Relaxed structures from a DFT study of H2O2 adsorbed on W(110), with half a layer of O in threefold hollows (2×1)

They can include metastable forms and reference structures, such as a clean host or a free molecule. Learned potentials proposed many of the starting structures, and made any amorphous part.

A slab (H2O10W64), relaxed in r2SCAN+rVV10 with the first 32 atoms held:
76
Lattice="10.9511 0 0 -3.6504 10.3248 0 0 0 25" pbc="T T F"
W 0.913 1.291 5
W 3.65 1.291 5
W 6.388 1.291 5
W 9.126 1.291 5
W 0 3.872 5
W 2.738 3.872 5
W 5.476 3.872 5
W 8.213 3.872 5
W -0.913 6.453 5
W 1.825 6.453 5
W 4.563 6.453 5
W 7.301 6.453 5
W -1.825 9.034 5
W 0.913 9.034 5
W 3.65 9.034 5
W 6.388 9.034 5
W 0 0 7.235
W 2.738 0 7.235
W 5.476 0 7.235
W 8.213 0 7.235
W -0.913 2.581 7.235
W 1.825 2.581 7.235
W 4.563 2.581 7.235
W 7.301 2.581 7.235
W -1.825 5.162 7.235
W 0.913 5.162 7.235
W 3.65 5.162 7.235
W 6.388 5.162 7.235
W -2.738 7.744 7.235
W 0 7.744 7.235
W 2.738 7.744 7.235
W 5.476 7.744 7.235
W 0.9 1.301 9.499
W 3.628 1.299 9.458
W 6.379 1.301 9.497
W 9.107 1.302 9.459
W -0.018 3.889 9.506
W 2.718 3.879 9.453
W 5.465 3.878 9.499
W 8.192 3.889 9.476
W -0.917 6.466 9.5
W 1.809 6.465 9.456
W 4.563 6.456 9.5
W 7.289 6.456 9.478
W -1.834 9.046 9.493
W 3.642 9.043 9.497
W 6.37 9.044 9.456
W 0.898 9.054 9.454
W 8.121 7.844 11.641
W 5.375 0.084 11.661
W 10.852 0.08 11.666
W 1.836 2.553 11.715
W 7.301 2.55 11.706
W 4.452 2.658 11.654
W 9.94 2.655 11.663
W 0.939 5.135 11.71
W 3.545 5.244 11.653
W 9.04 5.217 11.718
W 0.023 7.723 11.701
W 5.491 7.725 11.718
W 2.647 7.83 11.652
W -0.901 10.299 11.716
W 4.579 10.301 11.712
W 6.406 5.164 11.774
O 1.332 0.902 12.863
O 6.815 0.902 12.854
O 5.874 3.436 12.888
O 0.423 3.484 12.863
O -0.4 6.11 12.885
O 4.938 6.079 12.866
O -1.391 8.636 12.86
O 4.075 8.656 12.856
O 8.566 5.041 13.986
O 7.129 5.343 14.082
H 6.772 4.47 14.356
H -1.97 5.831 14.385

A slab (H2O10W64), relaxed in r2SCAN+rVV10 with the first 32 atoms held:
76
Lattice="10.9511 0 0 -3.6504 10.3248 0 0 0 25" pbc="T T F"
W 0.913 1.291 5
W 3.65 1.291 5
W 6.388 1.291 5
W 9.126 1.291 5
W 0 3.872 5
W 2.738 3.872 5
W 5.476 3.872 5
W 8.213 3.872 5
W -0.913 6.453 5
W 1.825 6.453 5
W 4.563 6.453 5
W 7.301 6.453 5
W -1.825 9.034 5
W 0.913 9.034 5
W 3.65 9.034 5
W 6.388 9.034 5
W 0 0 7.235
W 2.738 0 7.235
W 5.476 0 7.235
W 8.213 0 7.235
W -0.913 2.581 7.235
W 1.825 2.581 7.235
W 4.563 2.581 7.235
W 7.301 2.581 7.235
W -1.825 5.162 7.235
W 0.913 5.162 7.235
W 3.65 5.162 7.235
W 6.388 5.162 7.235
W -2.738 7.744 7.235
W 0 7.744 7.235
W 2.738 7.744 7.235
W 5.476 7.744 7.235
W 0.903 1.299 9.495
W 3.632 1.3 9.459
W 6.376 1.302 9.5
W 9.105 1.304 9.461
W -0.007 3.879 9.501
W 2.723 3.885 9.467
W 5.457 3.891 9.509
W 8.194 3.883 9.46
W -0.917 6.46 9.498
W 1.815 6.46 9.467
W 4.557 6.466 9.501
W 7.283 6.464 9.459
W -1.834 9.042 9.499
W 0.894 9.045 9.456
W 3.642 9.047 9.495
W 6.374 9.053 9.455
W 2.644 7.841 11.641
W 5.377 0.084 11.666
W 10.851 0.083 11.659
W 1.83 2.542 11.706
W 7.307 2.558 11.719
W 4.46 2.654 11.667
W 9.932 2.656 11.662
W 0.91 5.134 11.715
W 6.402 5.138 11.716
W 3.539 5.214 11.719
W 9.015 5.247 11.661
W 0.019 7.716 11.716
W 5.492 7.721 11.702
W 8.12 7.824 11.66
W -0.895 10.294 11.716
W 4.575 10.302 11.715
O 1.335 0.896 12.856
O 6.808 0.906 12.861
O 0.417 3.471 12.858
O 5.893 3.485 12.87
O -0.493 6.066 12.856
O 5.049 6.101 12.898
O -1.402 8.646 12.856
O 4.086 8.646 12.855
O 2.697 5.147 13.845
H 2.869 4.31 14.315
H 4.024 6.37 14.397
O 3.146 6.177 14.799

A slab (H2O10W64), relaxed in r2SCAN+rVV10 with the first 32 atoms held:
76
Lattice="10.9511 0 0 -3.6504 10.3248 0 0 0 25" pbc="T T F"
W 0.913 1.291 5
W 3.65 1.291 5
W 6.388 1.291 5
W 9.126 1.291 5
W 0 3.872 5
W 2.738 3.872 5
W 5.476 3.872 5
W 8.213 3.872 5
W -0.913 6.453 5
W 1.825 6.453 5
W 4.563 6.453 5
W 7.301 6.453 5
W -1.825 9.034 5
W 0.913 9.034 5
W 3.65 9.034 5
W 6.388 9.034 5
W 0 0 7.235
W 2.738 0 7.235
W 5.476 0 7.235
W 8.213 0 7.235
W -0.913 2.581 7.235
W 1.825 2.581 7.235
W 4.563 2.581 7.235
W 7.301 2.581 7.235
W -1.825 5.162 7.235
W 0.913 5.162 7.235
W 3.65 5.162 7.235
W 6.388 5.162 7.235
W -2.738 7.744 7.235
W 0 7.744 7.235
W 2.738 7.744 7.235
W 5.476 7.744 7.235
W 0.901 1.302 9.5
W 3.63 1.304 9.461
W 6.379 1.299 9.495
W 9.108 1.3 9.459
W -0.019 3.891 9.51
W 2.719 3.883 9.46
W 5.468 3.879 9.501
W 8.198 3.885 9.467
W -0.918 6.467 9.5
W 1.808 6.465 9.459
W 4.559 6.46 9.498
W 7.29 6.46 9.467
W -1.833 9.047 9.495
W 3.641 9.042 9.499
W 6.369 9.045 9.456
W 0.898 9.053 9.455
W 8.12 7.842 11.641
W 5.375 0.083 11.659
W 10.852 0.084 11.666
W 7.305 2.542 11.706
W 1.832 2.558 11.719
W 4.457 2.656 11.662
W 9.936 2.654 11.667
W 0.926 5.139 11.716
W 6.385 5.135 11.715
W 3.539 5.248 11.661
W 9.014 5.214 11.718
W 0.017 7.721 11.702
W 5.494 7.716 11.716
W 2.645 7.824 11.661
W -0.9 10.303 11.715
W 4.581 10.294 11.716
O 1.333 0.906 12.861
O 6.81 0.897 12.856
O 0.417 3.485 12.87
O 5.892 3.471 12.858
O -0.427 6.101 12.898
O 4.983 6.066 12.856
O -1.39 8.646 12.855
O 4.073 8.646 12.856
O 8.165 5.154 13.84
H 8.333 4.32 14.315
H -1.46 6.379 14.395
O 8.611 6.188 14.793

A slab (H2O10W64), relaxed in r2SCAN+rVV10 with the first 32 atoms held:
76
Lattice="10.9511 0 0 -3.6504 10.3248 0 0 0 25" pbc="T T F"
W 0.913 1.291 5
W 3.65 1.291 5
W 6.388 1.291 5
W 9.126 1.291 5
W 0 3.872 5
W 2.738 3.872 5
W 5.476 3.872 5
W 8.213 3.872 5
W -0.913 6.453 5
W 1.825 6.453 5
W 4.563 6.453 5
W 7.301 6.453 5
W -1.825 9.034 5
W 0.913 9.034 5
W 3.65 9.034 5
W 6.388 9.034 5
W 0 0 7.235
W 2.738 0 7.235
W 5.476 0 7.235
W 8.213 0 7.235
W -0.913 2.581 7.235
W 1.825 2.581 7.235
W 4.563 2.581 7.235
W 7.301 2.581 7.235
W -1.825 5.162 7.235
W 0.913 5.162 7.235
W 3.65 5.162 7.235
W 6.388 5.162 7.235
W -2.738 7.744 7.235
W 0 7.744 7.235
W 2.738 7.744 7.235
W 5.476 7.744 7.235
W 0.903 1.299 9.498
W 3.634 1.3 9.458
W 6.38 1.303 9.499
W 9.11 1.312 9.455
W -0.008 3.882 9.498
W 2.72 3.878 9.455
W 5.463 3.882 9.502
W 8.193 3.888 9.466
W -0.921 6.46 9.498
W 1.811 6.47 9.467
W 4.546 6.471 9.505
W 7.28 6.463 9.46
W -1.834 9.044 9.495
W 0.905 9.042 9.464
W 3.644 9.049 9.502
W 6.371 9.048 9.458
W 3.551 5.222 11.645
W 5.38 0.075 11.656
W 10.856 0.088 11.656
W 1.84 2.552 11.712
W 7.313 2.558 11.72
W 4.465 2.657 11.666
W 9.937 2.664 11.663
W 0.92 5.131 11.701
W 6.399 5.138 11.724
W 9.017 5.248 11.67
W -0.017 7.715 11.694
W 5.484 7.717 11.707
W 2.603 7.792 11.743
W 8.1 7.825 11.66
W -0.896 10.298 11.714
W 4.581 10.304 11.703
O 1.336 0.905 12.856
O 6.814 0.904 12.853
O 0.425 3.485 12.855
O 5.891 3.485 12.863
O -0.467 6.07 12.882
O 4.966 6.066 12.867
O -1.404 8.644 12.856
O 4.157 8.7 12.885
O 2.337 7.426 13.998
H 3.223 7.559 14.388
O 1.975 6.094 14.499
H 1.003 6.185 14.496

A slab (H2O10W64), relaxed in r2SCAN+rVV10 with the first 32 atoms held:
76
Lattice="10.9511 0 0 -3.6504 10.3248 0 0 0 25" pbc="T T F"
W 0.913 1.291 5
W 3.65 1.291 5
W 6.388 1.291 5
W 9.126 1.291 5
W 0 3.872 5
W 2.738 3.872 5
W 5.476 3.872 5
W 8.213 3.872 5
W -0.913 6.453 5
W 1.825 6.453 5
W 4.563 6.453 5
W 7.301 6.453 5
W -1.825 9.034 5
W 0.913 9.034 5
W 3.65 9.034 5
W 6.388 9.034 5
W 0 0 7.235
W 2.738 0 7.235
W 5.476 0 7.235
W 8.213 0 7.235
W -0.913 2.581 7.235
W 1.825 2.581 7.235
W 4.563 2.581 7.235
W 7.301 2.581 7.235
W -1.825 5.162 7.235
W 0.913 5.162 7.235
W 3.65 5.162 7.235
W 6.388 5.162 7.235
W -2.738 7.744 7.235
W 0 7.744 7.235
W 2.738 7.744 7.235
W 5.476 7.744 7.235
W 0.89 1.313 9.518
W 3.633 1.3 9.452
W 6.372 1.289 9.483
W 9.106 1.309 9.498
W -0.008 3.88 9.514
W 2.718 3.887 9.464
W 5.468 3.876 9.495
W 8.197 3.872 9.475
W -0.92 6.46 9.495
W 1.807 6.466 9.457
W 4.549 6.461 9.497
W 7.283 6.468 9.45
W -1.832 9.044 9.491
W 0.895 9.037 9.452
W 3.635 9.034 9.483
W 6.368 9.043 9.457
W 5.402 0.113 11.639
W 9.037 5.266 11.62
W 10.907 0.009 11.665
W 1.823 2.561 11.715
W 4.466 2.677 11.661
W 0.919 5.125 11.713
W 6.39 5.178 11.702
W 3.544 5.255 11.666
W 0.029 7.723 11.71
W 5.484 7.734 11.704
W 2.65 7.847 11.652
W 8.12 7.854 11.671
W -0.884 10.311 11.701
W 4.537 10.319 11.72
W 7.267 2.604 11.751
W 9.91 2.677 11.786
O -0.501 6.07 12.847
O 4.977 6.09 12.849
O 1.393 0.893 12.869
O 6.785 0.899 12.888
O 0.489 3.507 12.926
O 5.849 3.554 12.871
O -1.375 8.647 12.858
O 4.1 8.639 12.874
O 9.686 0.828 13.111
O 8.574 3.036 13.404
H 8.411 3.868 13.87
H 9.779 0.869 14.073

A slab (H2O10W64), relaxed in rev-vdW-DF2 with the first 32 atoms held:
76
Lattice="10.9873 0 0 -3.6624 10.3589 0 0 0 25.0825" pbc="T T F"
W 0.916 1.295 5.017
W 3.662 1.295 5.017
W 6.409 1.295 5.017
W 9.156 1.295 5.017
W 0 3.885 5.017
W 2.747 3.885 5.017
W 5.494 3.885 5.017
W 8.24 3.885 5.017
W -0.916 6.474 5.017
W 1.831 6.474 5.017
W 4.578 6.474 5.017
W 7.325 6.474 5.017
W -1.831 9.064 5.017
W 0.916 9.064 5.017
W 3.662 9.064 5.017
W 6.409 9.064 5.017
W 0 0 7.259
W 2.747 0 7.259
W 5.494 0 7.259
W 8.24 0 7.259
W -0.916 2.59 7.259
W 1.831 2.59 7.259
W 4.578 2.59 7.259
W 7.325 2.59 7.259
W -1.831 5.179 7.259
W 0.916 5.179 7.259
W 3.662 5.179 7.259
W 6.409 5.179 7.259
W -2.747 7.77 7.259
W 0 7.77 7.259
W 2.747 7.77 7.259
W 5.494 7.77 7.259
W 0.902 1.303 9.521
W 3.654 1.291 9.486
W 6.395 1.3 9.521
W 9.131 1.321 9.474
W -0.023 3.891 9.528
W 2.725 3.864 9.458
W 5.474 3.894 9.528
W 8.207 3.911 9.514
W -0.922 6.49 9.52
W 1.832 6.488 9.507
W 7.297 6.494 9.487
W -1.829 9.074 9.522
W 0.917 9.069 9.491
W 3.661 9.083 9.537
W 6.402 9.097 9.478
W 4.565 6.491 9.572
W 8.237 0.024 11.734
W 5.423 0.071 11.694
W 10.894 0.147 11.696
W 1.845 2.547 11.73
W 9.985 2.616 11.704
W 4.479 2.689 11.705
W 0.838 5.099 11.707
W 3.45 5.136 11.699
W 8.96 5.335 11.727
W 0.021 7.736 11.734
W 5.574 7.86 11.745
W 8.182 7.867 11.678
W -0.87 10.336 11.745
W 7.267 2.619 11.751
W 6.353 5.258 11.793
W 2.663 7.818 11.792
O 1.371 0.89 12.905
O 6.834 0.933 12.918
O 0.449 3.453 12.905
O 5.879 3.571 12.937
O -0.462 6.081 12.903
O -1.394 8.68 12.89
O 4.196 8.781 12.92
O 8.78 3.586 13.145
O 3.042 6.339 13.144
O 5.709 6.488 13.344
H 4.832 6.396 13.794
H 9.001 3.555 14.099

A slab (H2O10W64), relaxed in vdW-DF2 with the first 32 atoms held:
76
Lattice="11.2424 0 0 -3.7475 10.5994 0 0 0 25.665" pbc="T T F"
W 0.937 1.325 5.133
W 3.747 1.325 5.133
W 6.558 1.325 5.133
W 9.369 1.325 5.133
W 0 3.975 5.133
W 2.811 3.975 5.133
W 5.622 3.975 5.133
W 8.431 3.975 5.133
W -0.937 6.625 5.133
W 1.873 6.625 5.133
W 4.684 6.625 5.133
W 7.495 6.625 5.133
W -1.874 9.274 5.133
W 0.937 9.274 5.133
W 3.747 9.274 5.133
W 6.558 9.274 5.133
W 0 0 7.428
W 2.811 0 7.428
W 5.622 0 7.428
W 8.431 0 7.428
W -0.937 2.65 7.428
W 1.873 2.65 7.428
W 4.684 2.65 7.428
W 7.495 2.65 7.428
W -1.874 5.299 7.428
W 0.937 5.299 7.428
W 3.747 5.299 7.428
W 6.558 5.299 7.428
W -2.811 7.95 7.428
W 0 7.95 7.428
W 2.811 7.95 7.428
W 5.622 7.95 7.428
W 3.735 1.345 9.694
W 6.556 1.33 9.75
W 9.357 1.334 9.717
W 2.79 3.985 9.697
W 5.622 3.983 9.737
W 8.429 3.985 9.732
W 1.853 6.64 9.7
W 4.676 6.635 9.736
W 7.494 6.643 9.728
W 0.92 9.298 9.7
W 3.74 9.284 9.749
W 6.548 9.286 9.711
W 0.919 1.343 9.755
W -0.033 3.997 9.784
W -0.953 6.65 9.779
W -1.877 9.298 9.752
W 5.505 0.089 11.962
W 11.133 0.07 11.978
W 1.914 2.61 12.006
W 7.484 2.602 12.003
W 4.556 2.735 11.954
W 10.215 2.713 12.035
W 6.51 5.249 11.976
W 0.971 5.271 12.009
W 3.608 5.387 11.954
W 0.022 7.915 12.009
W 5.624 7.923 12.005
W 2.685 8.045 11.96
W 8.28 8.005 12.043
W -0.911 10.558 12.01
W 4.718 10.571 12.026
W 9.212 5.359 12.107
O 1.37 0.91 13.173
O 6.989 0.903 13.179
O 0.548 3.562 13.202
O 6.046 3.556 13.165
O 5.105 6.222 13.156
O -0.348 6.26 13.233
O -1.375 8.925 13.198
O 4.167 8.868 13.168
O 9.243 3.785 13.656
O 8.341 6.631 13.697
H 9.829 3.899 14.432
H -2.221 6.834 14.371

A slab (H2O10W64), relaxed in RPBE with the first 32 atoms held:
76
Lattice="11.0749 0 0 -3.6916 10.4415 0 0 0 25.2825" pbc="T T F"
W 0.923 1.306 5.056
W 3.691 1.306 5.056
W 6.46 1.306 5.056
W 9.229 1.306 5.056
W 0 3.916 5.056
W 2.769 3.916 5.056
W 5.538 3.916 5.056
W 8.306 3.916 5.056
W -0.923 6.526 5.056
W 1.846 6.526 5.056
W 4.615 6.526 5.056
W 7.383 6.526 5.056
W -1.846 9.136 5.056
W 0.923 9.136 5.056
W 3.691 9.136 5.056
W 6.46 9.136 5.056
W 0 0 7.317
W 2.769 0 7.317
W 5.538 0 7.317
W 8.306 0 7.317
W -0.923 2.61 7.317
W 1.846 2.61 7.317
W 4.615 2.61 7.317
W 7.384 2.61 7.317
W -1.846 5.22 7.317
W 0.923 5.22 7.317
W 3.691 5.22 7.317
W 6.46 5.22 7.317
W -2.769 7.831 7.317
W 0 7.831 7.317
W 2.769 7.831 7.317
W 5.538 7.831 7.317
W 0.916 1.313 9.6
W 3.676 1.317 9.562
W 6.446 1.313 9.591
W 9.206 1.311 9.568
W -0.015 3.931 9.62
W 2.75 3.928 9.563
W 5.527 3.922 9.602
W 8.29 3.927 9.592
W -0.939 6.542 9.607
W 1.821 6.545 9.569
W 4.602 6.54 9.602
W 7.364 6.54 9.565
W -1.856 9.143 9.611
W 3.677 9.147 9.607
W 0.901 9.15 9.563
W 6.445 9.151 9.571
W 5.442 0.113 11.773
W 10.983 0.117 11.797
W 1.865 2.586 11.829
W 10.094 2.634 11.807
W 4.535 2.716 11.785
W 0.923 5.189 11.839
W 6.401 5.25 11.817
W 3.566 5.317 11.785
W 9.06 5.309 11.841
W -0.001 7.791 11.839
W 5.537 7.832 11.843
W 2.655 7.936 11.794
W 8.209 7.882 11.8
W -0.901 10.415 11.838
W 4.619 10.433 11.842
W 7.382 2.616 11.868
O 1.39 0.9 13.013
O 6.918 0.913 13.021
O 0.496 3.52 13.01
O 5.959 3.584 13.014
O -0.45 6.145 13.021
O 5.002 6.168 13.009
O -1.435 8.743 12.993
O 4.11 8.756 13.005
O 8.833 3.588 13.066
O 7.575 5.952 15.218
H 8.157 5.194 15.392
H 6.685 5.608 15.397

A slab (H2O10W64), relaxed in rev-vdW-DF2 with the first 32 atoms held:
76
Lattice="10.9873 0 0 -3.6624 10.3589 0 0 0 25.0825" pbc="T T F"
W 0.916 1.295 5.017
W 3.662 1.295 5.017
W 6.409 1.295 5.017
W 9.156 1.295 5.017
W 0 3.885 5.017
W 2.747 3.885 5.017
W 5.494 3.885 5.017
W 8.24 3.885 5.017
W -0.916 6.474 5.017
W 1.831 6.474 5.017
W 4.578 6.474 5.017
W 7.325 6.474 5.017
W -1.831 9.064 5.017
W 0.916 9.064 5.017
W 3.662 9.064 5.017
W 6.409 9.064 5.017
W 0 0 7.259
W 2.747 0 7.259
W 5.494 0 7.259
W 8.24 0 7.259
W -0.916 2.59 7.259
W 1.831 2.59 7.259
W 4.578 2.59 7.259
W 7.325 2.59 7.259
W -1.831 5.179 7.259
W 0.916 5.179 7.259
W 3.662 5.179 7.259
W 6.409 5.179 7.259
W -2.747 7.77 7.259
W 0 7.77 7.259
W 2.747 7.77 7.259
W 5.494 7.77 7.259
W 0.906 1.303 9.521
W 3.652 1.309 9.507
W 6.393 1.312 9.544
W 9.135 1.311 9.487
W -0.016 3.894 9.528
W 2.73 3.9 9.485
W 5.486 3.902 9.525
W 8.219 3.903 9.489
W -0.931 6.476 9.519
W 1.81 6.485 9.491
W 4.565 6.487 9.528
W 7.308 6.489 9.479
W -1.838 9.066 9.515
W 0.898 9.075 9.508
W 3.641 9.081 9.539
W 6.392 9.076 9.481
W 2.691 0.015 11.747
W 10.873 0.104 11.69
W 1.789 2.612 11.724
W 7.312 2.551 11.742
W 4.429 2.681 11.729
W 9.943 2.688 11.704
W 6.416 5.141 11.741
W 0.913 5.183 11.747
W 3.56 5.249 11.708
W 9.051 5.297 11.695
W 5.518 7.743 11.736
W 2.685 7.812 11.709
W 8.153 7.885 11.686
W 4.579 10.333 11.738
W 5.395 0.054 11.761
W -0.022 7.776 11.76
O 6.9 0.91 12.948
O 1.306 0.965 12.901
O 0.389 3.529 12.899
O 5.938 3.513 12.92
O -0.481 6.093 12.924
O 5.008 6.08 12.899
O -1.417 8.702 12.931
O 4.154 8.66 12.918
O 4.207 1.046 13.206
O 1.486 8.681 13.216
H 4.498 1.061 14.143
H 1.756 8.573 14.153

A slab (H2O10W64), relaxed in vdW-DF2 with the first 32 atoms held:
76
Lattice="11.2424 0 0 -3.7475 10.5994 0 0 0 25.665" pbc="T T F"
W 0.937 1.325 5.133
W 3.747 1.325 5.133
W 6.558 1.325 5.133
W 9.369 1.325 5.133
W 0 3.975 5.133
W 2.811 3.975 5.133
W 5.622 3.975 5.133
W 8.431 3.975 5.133
W -0.937 6.625 5.133
W 1.873 6.625 5.133
W 4.684 6.625 5.133
W 7.495 6.625 5.133
W -1.874 9.274 5.133
W 0.937 9.274 5.133
W 3.747 9.274 5.133
W 6.558 9.274 5.133
W 0 0 7.428
W 2.811 0 7.428
W 5.622 0 7.428
W 8.431 0 7.428
W -0.937 2.65 7.428
W 1.873 2.65 7.428
W 4.684 2.65 7.428
W 7.495 2.65 7.428
W -1.874 5.299 7.428
W 0.937 5.299 7.428
W 3.747 5.299 7.428
W 6.558 5.299 7.428
W -2.811 7.95 7.428
W 0 7.95 7.428
W 2.811 7.95 7.428
W 5.622 7.95 7.428
W 0.927 1.336 9.737
W 3.745 1.344 9.727
W 9.347 1.34 9.704
W 2.801 3.987 9.711
W 8.414 3.995 9.701
W -0.944 6.626 9.745
W 1.856 6.633 9.714
W 7.482 6.646 9.695
W -1.873 9.281 9.74
W 0.93 9.284 9.735
W 6.538 9.285 9.699
W 6.541 1.349 9.779
W -0.009 3.983 9.75
W 5.618 3.997 9.754
W 4.67 6.642 9.752
W 3.716 9.295 9.778
W 11.096 0.088 11.958
W 1.872 2.631 12.006
W 7.515 2.613 12.011
W 4.532 2.703 12.042
W 10.177 2.749 11.967
W 0.966 5.276 12.026
W 6.588 5.259 12.01
W 3.639 5.371 11.979
W 9.26 5.404 11.957
W -0.002 7.923 12.023
W 5.657 7.912 12.01
W 2.734 7.99 12.002
W 8.316 8.042 11.956
W -0.997 10.566 11.973
W 4.711 10.563 12.012
W 5.468 0.084 12.094
O 1.349 0.932 13.16
O 7.134 0.946 13.235
O 0.417 3.573 13.171
O 6.123 3.624 13.198
O -0.493 6.204 13.193
O 5.125 6.208 13.175
O -1.454 8.879 13.173
O 4.26 8.854 13.197
O 1.577 8.946 13.561
O 4.593 1.323 13.705
H 5.282 1.532 14.369
H 1.898 8.925 14.484

A slab (H2O10W64), relaxed in RPBE with the first 32 atoms held:
76
Lattice="11.0749 0 0 -3.6916 10.4415 0 0 0 25.2825" pbc="T T F"
W 0.923 1.306 5.056
W 3.691 1.306 5.056
W 6.46 1.306 5.056
W 9.229 1.306 5.056
W 0 3.916 5.056
W 2.769 3.916 5.056
W 5.538 3.916 5.056
W 8.306 3.916 5.056
W -0.923 6.526 5.056
W 1.846 6.526 5.056
W 4.615 6.526 5.056
W 7.383 6.526 5.056
W -1.846 9.136 5.056
W 0.923 9.136 5.056
W 3.691 9.136 5.056
W 6.46 9.136 5.056
W 0 0 7.317
W 2.769 0 7.317
W 5.538 0 7.317
W 8.306 0 7.317
W -0.923 2.61 7.317
W 1.846 2.61 7.317
W 4.615 2.61 7.317
W 7.384 2.61 7.317
W -1.846 5.22 7.317
W 0.923 5.22 7.317
W 3.691 5.22 7.317
W 6.46 5.22 7.317
W -2.769 7.831 7.317
W 0 7.831 7.317
W 2.769 7.831 7.317
W 5.538 7.831 7.317
W 0.912 1.316 9.59
W 3.687 1.321 9.585
W 6.442 1.326 9.629
W 9.206 1.321 9.56
W -0.011 3.925 9.602
W 2.759 3.927 9.568
W 5.532 3.936 9.604
W 8.287 3.935 9.559
W -0.935 6.527 9.593
W 1.825 6.535 9.571
W 4.601 6.541 9.603
W 7.37 6.545 9.552
W -1.848 9.141 9.593
W 0.914 9.147 9.594
W 6.44 9.147 9.555
W 3.662 9.155 9.626
W 10.945 0.09 11.773
W 1.827 2.599 11.824
W 7.386 2.582 11.826
W 10.038 2.709 11.783
W 0.932 5.203 11.84
W 6.474 5.187 11.826
W 3.595 5.294 11.794
W 9.135 5.33 11.772
W 5.554 7.801 11.826
W 2.704 7.877 11.816
W 8.208 7.926 11.773
W -0.998 10.42 11.798
W 4.625 10.413 11.827
W 5.412 0.098 11.911
W 4.481 2.663 11.856
W -0.016 7.818 11.851
O 1.329 0.925 12.99
O 0.413 3.526 12.998
O 6.032 3.572 13.025
O -0.477 6.116 13.024
O 5.054 6.122 13.001
O 4.192 8.728 13.023
O -1.434 8.756 13.007
O 7.026 0.933 13.063
O 1.497 8.757 13.335
O 4.514 1.291 13.501
H 5.22 1.504 14.147
H 1.73 8.669 14.279

A slab (O8W64), relaxed in rev-vdW-DF2 with the first 32 atoms held:
72
Lattice="10.9873 0 0 -3.6624 10.3589 0 0 0 25.0825" pbc="T T F"
W 0.916 1.295 5.017
W 3.662 1.295 5.017
W 6.409 1.295 5.017
W 9.156 1.295 5.017
W 0 3.885 5.017
W 2.747 3.885 5.017
W 5.494 3.885 5.017
W 8.24 3.885 5.017
W -0.916 6.474 5.017
W 1.831 6.474 5.017
W 4.578 6.474 5.017
W 7.325 6.474 5.017
W -1.831 9.064 5.017
W 0.916 9.064 5.017
W 3.662 9.064 5.017
W 6.409 9.064 5.017
W 0 0 7.259
W 2.747 0 7.259
W 5.494 0 7.259
W 8.24 0 7.259
W -0.916 2.59 7.259
W 1.831 2.59 7.259
W 4.578 2.59 7.259
W 7.325 2.59 7.259
W -1.831 5.179 7.259
W 0.916 5.179 7.259
W 3.662 5.179 7.259
W 6.409 5.179 7.259
W -2.747 7.77 7.259
W 0 7.77 7.259
W 2.747 7.77 7.259
W 5.494 7.77 7.259
W 0.9 1.302 9.528
W 3.649 1.305 9.493
W 6.4 1.305 9.536
W 9.132 1.314 9.49
W -0.017 3.893 9.518
W 2.725 3.884 9.492
W 5.493 3.888 9.51
W 8.222 3.903 9.496
W -0.926 6.481 9.528
W 1.815 6.488 9.507
W 4.563 6.49 9.513
W 7.307 6.488 9.479
W -1.842 9.078 9.528
W 0.904 9.074 9.496
W 3.638 9.088 9.521
W 6.387 9.081 9.505
W 3.618 5.197 11.637
W 5.396 0.048 11.707
W 10.888 0.123 11.709
W 1.839 2.568 11.75
W 4.486 2.687 11.707
W 9.973 2.7 11.69
W 6.374 5.197 11.726
W 9.058 5.296 11.696
W 5.498 7.741 11.669
W -0.045 7.792 11.722
W 8.119 7.856 11.711
W 4.582 10.35 11.741
W 7.339 2.585 11.751
W 0.909 5.175 11.766
W 2.649 7.815 11.764
W -0.908 10.352 11.753
O 1.34 0.917 12.916
O 6.819 0.914 12.894
O 0.446 3.491 12.912
O 5.923 3.551 12.905
O -0.49 6.136 12.901
O 2.406 6.1 12.937
O -1.438 8.707 12.906
O 4.184 8.671 12.898
